Simulation summary

When Re(Al) in alpha-aluminium oxide (space group R-3c) (net spin 2 μB at charge +2 and 3 μB at charge +1) is calculated with HISS, the mass-weighted displacement ΔQ between charge states +2 and +1 is 1.08 amu^½ Å and the peak atomic displacement for the +2/+1 charge-state pair is 0.11 Å. When an O atom (neighbours In at 2.10 Å (which has 4 O), In at 2.17 Å (5 O), In at 2.24 Å (6 O), In at 2.41 Å (5 O); 2.57 Å from the defect) at an O vacancy (charge +2; the missing O was bonded to 3 In; nearest metals In at 2.2 Å, In at 2.4 Å, In at 2.6 Å, In at 3.0 Å and In at 3.4 Å) in amorphous In2O3 is calculated with LAK on r2SCAN geometries (remark: such values missed their lab check; a learned potential made the glass), the C_Q (e²qQ/h) of ¹⁷O is 2.45 MHz and the quadrupolar asymmetry parameter η_Q is 0.76. When Cl on C's site next to Si on C's site in 4H-SiC (space group P63mc) (4H polytype, charge +3, on the C site with 4 Si at 1.89 Å, atom: Si with 4 Si at 2.12 to 2.17 Å, part of the defect) is calculated with HSE06 ΔSCF on r2SCAN geometries (remark: such values missed their lab check; the frozen core may make Si's shifts 10 to 20% too large), the ΔE_B(Si 2p) relative to the perfect-crystal Si site average is -1.75 eV. When a Ga atom (bonded to 4 O at 1.84 to 1.87 Å) in melt-quenched amorphous InGaZnO4 (quench rate 3 K/ps) (defect-free, quenched sample 6) is calculated with HSE06 on r2SCAN geometries (remark: such values missed their lab check; a learned potential made the glass), the NQCC C_Q for Ga-71 is 11.4 MHz. When the etch step (*C)2(*CH)CH + HCl(g) → (*C)2(*CH)CCl + H2(g) (HCl replacing H) on C(100)-(2×1) diamond surface bearing two H per surface dimer, one on each atom (1.01 nm² cell) is calculated with r2SCAN+rVV10, the zero-point energy correction to the barrier relative to the adsorbed reactant is -0.17 eV, the zero-point vibrational energy (ZPVE) contribution to the transition state energy relative to isolated reactants is -0.16 eV, the vibrational zero-point correction to ΔE_ads of the unreacted molecule is 0.01 eV and the ZPVE term in ΔE_r (sep. reactants → sep. products) is -0.19 eV. When Au(Si) in cubic trinickel silicide (space group Pm-3m) is calculated with DFT (r2SCAN) (remark: not checked against measurements), the dissolution energy of Au with elemental bulk Au and Si as reference states is 3.11 eV. When an Al atom (bonded to 4 O at 1.73 to 1.86 Å; 4.3 Å from the defect's centre; 3.2 Å into the amorphous Al2O3 from the interface) at a Si dangling bond (backed by two Si and one O) (charge -1; 0.6 Å into the Si from the interface) in a stack of Al2O3 on Si(001) is calculated with r2SCAN ΔSCF on HSE06 geometries (remark: atoms' shifts narrowly missed their lab check; one small model of the interface; the frozen core made Al's shifts 12% off in test molecules), the Al 2p core-level shift relative to the same atom in the defect-free structure is -0.13 eV. We ran r2SCAN+rVV10 on the band of the rock of NH2 bonded to Si (3 modes per cell) at the reacting site before the step N-H* + Si(nPr)Cl3 → N-Si(nPr)Cl2* + HCl on β-Si3N4(0001) covered with NH2 (6.0 nm⁻²) and NH (6.0 nm⁻²) (1.5 nm² cell) (remark: such values missed their lab check in r2SCAN+rVV10) and found that its harmonic vibrational frequency (intensity-weighted average) is 875 cm^-1 and its ω_harm (D in place of H) is 696 cm^-1.